## AuInSn2 in P-6m2, Zn substituting for Au, 12.5% Zn
WC results
density of states within about 0.4 eV of the Fermi level: 0.458 states/eV per atom